PBEsol run on orthorhombic ScTa2Ru [Immm], (100) face, 9.5 Å thick finished: surface energy γ = 2.75 J m⁻²
SevenNet-0 (machine-learned potential) run on NiAs-type titanium monoselenide [P6_3/mmc], (11-20) face, 6.7 Å thick finished: surface energy γ = 0.56 J m⁻²
optB88-vdW run on Ti6Ru5Ir [Immm], (001) surface, 6.5 Å film (remark: doubtful: it includes the strain energy of another functional's geometry) finished: surface energy γ = 2.77 J m⁻²
r2SCAN run on BaZn2 [Imma], (110) surface, 8.4 Å film (remark: doubtful: it includes the strain energy of another functional's geometry) finished: surface energy γ = 0.64 J m⁻²
LDA run on LuO2 [C2/m], (010) surface, 7.1 Å film (remark: doubtful: it includes the strain energy of another functional's geometry) finished: surface energy γ = 1.66 J m⁻²
PBEsol run on Zr4FeCu3 [P4/mmm], (110) surface, 6.8 Å film finished: surface energy γ = 1.79 J m⁻²
r2SCAN run on tetragonal CsLiMgS2 [I-4m2], (100) face, 8.3 Å thick finished: surface energy γ = 0.50 J m⁻²
PET-MAD-S 1.6 (machine-learned potential) run on trigonal Y3Zn2Ga [P-3m1], (10-10) face, 8.6 Å thick finished: surface energy γ = 1.19 J m⁻²
BEEF-vdW run on hexagonal Y3NiIn2Ga3 [P-62m], (10-10) face, 18.4 Å thick (remark: doubtful: it includes the strain energy of another functional's geometry) finished: surface energy γ = 0.87 J m⁻²
PET-OMAD-S (machine-learned potential) run on Sn2SbSe4 [Fdd2], (100) surface, 6.9 Å film finished: surface energy γ = 0.33 J m⁻²
r2SCAN run on orthorhombic In2Al3P3As2 [Imm2], (010) face, 8.1 Å thick finished: surface energy γ = 0.82 J m⁻²
HSE06 run on orthorhombic Mg6Sn5Bi [Immm], (001) face, 7.2 Å thick (remark: doubtful: it includes the strain energy of another functional's geometry) finished: surface energy γ = 0.53 J m⁻²